Relaxed structures from a DFT study of the gas-phase ligand exchange Ti(CH3)Cl3 + Al(N(CH3)2)3 → Ti(N(CH3)2)Cl3 + Al(N(CH3)2)2(CH3)

They can include metastable forms and fragments. Learned potentials proposed many of the starting structures.

The products' complex (1 Al, 7 C, 3 Cl, 21 H, 3 N and 1 Ti atoms, singlet), relaxed in ωB97X-D3(BJ):
36
pbc="F F F"
Ti 1.34 1.244 1.17
C 0.346 -1.527 -1.607
H 0.272 -1.498 -2.708
H 0 -2.525 -1.29
H 1.416 -1.455 -1.355
Cl 1.635 3.443 1.424
Cl 0.313 1.915 -1.096
Cl 1.666 0.675 3.31
Al -0.689 -0.064 -0.83
C 3.54 1.082 -0.636
H 4.596 1.142 -0.32
H 3.479 0.529 -1.59
H 3.169 2.101 -0.803
N 2.751 0.405 0.386
C 3.28 -0.889 0.784
H 3.344 -1.562 -0.089
H 2.64 -1.354 1.543
H 4.289 -0.77 1.215
C -3.164 -1.055 -1.79
H -3.576 -0.819 -2.792
H -2.512 -1.936 -1.903
H -4.02 -1.355 -1.152
N -2.429 0.061 -1.231
C -3.244 1.251 -1.114
H -2.647 2.105 -0.759
H -4.091 1.115 -0.408
H -3.683 1.544 -2.088
C -1.367 0.911 1.756
H -1.207 0.926 2.846
H -1.312 1.946 1.38
H -2.379 0.534 1.539
N -0.346 0.071 1.095
C -0.35 -1.282 1.672
H -0.194 -1.244 2.761
H -1.314 -1.78 1.466
H 0.448 -1.886 1.219

The reactants' complex (1 Al, 7 C, 3 Cl, 21 H, 3 N and 1 Ti atoms, singlet), relaxed in ωB97X-D3(BJ):
36
pbc="F F F"
Ti 1.581 -2.128 -0.534
C 0.258 -3.466 0.212
H -0.728 -3.034 -0.035
H 0.371 -3.551 1.302
H 0.385 -4.441 -0.279
Cl 1.498 -0.905 1.687
Cl 3.657 -2.68 -0.035
Cl 1.502 -2.912 -2.606
Al 0.066 0.359 0.531
C -0.79 3.023 0.993
H -0.765 3.492 1.997
H -0.782 3.846 0.25
H -1.753 2.499 0.9
N 0.317 2.106 0.801
C 1.598 2.749 1.002
H 1.812 3.52 0.233
H 2.42 2.017 0.98
H 1.647 3.255 1.987
C -0.065 -0.196 -2.222
H 0.403 -0.484 -3.174
H -0.912 -0.866 -2.03
H -0.442 0.839 -2.311
N 0.905 -0.282 -1.116
C 2.135 0.46 -1.462
H 2.871 0.382 -0.648
H 1.911 1.527 -1.616
H 2.584 0.051 -2.382
C -2.702 0.101 -0.101
H -3.443 0.625 0.537
H -2.392 0.813 -0.882
H -3.242 -0.727 -0.605
N -1.567 -0.378 0.664
C -1.994 -1.224 1.761
H -2.672 -0.692 2.459
H -2.542 -2.118 1.398
H -1.132 -1.582 2.343
